With r²SCAN+rVV10, we obtain for the reaction MeOH → OMe* + H* (dissociative adsorption) on clean α-quartz SiO$_{2}$(0001) terminated with Si–O–Si bridges (cell area 1.44 nm²) (remark: the saddle covers only part of the step; the saddle may be that of another motion; charges from the smooth valence density) a Bader charge of the reacting Si atom at the transition state of 3.23 e and a Bader charge of the reacting H atom at the transition state of 0.68 e.